compound  space group  case  method  remark  result
α-stannous oxide  P4/nmm, #129  substitutional Na on the Sn site (Na(Sn)), charge -1, atom: O with 3 Sn at 2.13 to 2.16 Å and 1 Na at 2.30 Å, 2.3 Å from the defect  HSE06 ΔSCF on r2SCAN geometries  such values missed their lab check  O 1s core-level shift (CLS) referenced to the ideal bulk crystal -0.50 eV
amorphous oxide of In and Ga in the atomic ratio 1:2  -  Ga atom (bonded to 4 O; 3.87 Å from the defect) at an O vacancy (charge 0; the missing O was bonded to 3 In and 1 Ga; nearest metals Ga at 1.8 Å, In at 2.0 Å, In at 2.0 Å, In at 2.8 Å and In at 3.6 Å)  DFT-r2SCAN  not checked against measurements; a learned potential made the glass; with the core hole its sign may differ  initial-state Ga 1s core-level shift (CLS) from the mean Ga binding energy in the defect-free film -0.06 eV; initial-state ΔBE(Ga 1s) vs. the same atom without the defect 0.03 eV